First-principles data

PET-OMAD-S (machine-learned potential) predicts that Ni3N in P6322 (+2.4% biaxial strain in the (10-10) plane) (remark: without LO-TO splitting) has a maximum zone-center phonon frequency (no LO-TO splitting) of 630 cm-1.

DFT (PBEsol) gives Al2Y in I4/mmm, no. 139 an electronic DOS in a window of about ±0.2 eV centered on the Fermi energy of 0.738 states/eV per atom.

DFT-LDA gives Ge4La2Mn2NiPd in C222, no. 21 (remark: doubtful: it includes the strain energy of another functional's geometry) a ΔHf of -0.58 eV atom⁻¹.

r²SCANh+SOC gives Al3Ga4InN8 in R3m, no. 160 a calculated band gap of 2.16 eV.

r²SCAN+rVV10 gives CdLa4NiO4 in Cmmm, no. 65 a volume per atom of 21.4 A^3/atom.

DFT (r2SCAN) predicts that spinel Al2CdO4 has an a-axis length of 8.376 Å, a mass density of 5.208 g/cm³, a mean nearest-neighbour (NN) spacing of 1.964 Å and an average bond length from Al to its 6 closest atoms of 1.940 Å.

rVV10 predicts that FeC2N2SeS in Cm (remark: not the ground state) has a magnetic moment of 0.57 μB per atom.

PET-OMat-S (machine-learned potential) gives Sc2Au2C in R-3m a volume per atom of 17.4 A^3/atom.

DFT (r2SCAN) predicts that Ag2GeHgTe4 in I-42m, no. 121 (same cell size and shape as Ag2HgSnTe4) has a lowest optical phonon frequency at Γ (imaginary shown as negative) of 25.63 cm-1.

hybrid DFT (HSE06) predicts that Ge2La2Se in R-3m, no. 166 ([0001]–[11-20] shear strain: +2.25%) (remark: without LO-TO splitting) has a maximum zone-center phonon frequency (no LO-TO splitting) of 184 cm-1.

DFT (PBEsol) predicts that Cd5S2Se3 in R3m, no. 160 (+1% (0001) biaxial strain) has an E_strained − E_unstrained of 1.498 meV atom⁻¹ and a mean biaxial stress (tension positive) of 0.895 GPa.

DFT (PBEsol) gives MgS3TeZn3 in P3m1, no. 156 a ΔHf of -0.81 eV atom⁻¹.

PET-OMAD-S (machine-learned potential) predicts that InSe2Y in R3m, no. 160 has a ΔHf of -1.28 eV atom⁻¹.

PET-MAD-S 1.6 (machine-learned potential) gives AuF2Na in P2_1/m, no. 11 (remark: doubtful) a volume per atom of 13.8 A^3/atom.

r²SCAN0 gives Al2NP in Pmn2_1, no. 31 (-1.5% (001) biaxial strain) a calculated band gap of 1.94 eV.

DFT (r2SCAN) predicts that Al3As3InN in P3m1, no. 156 has a ΔHf of -0.33 eV atom⁻¹.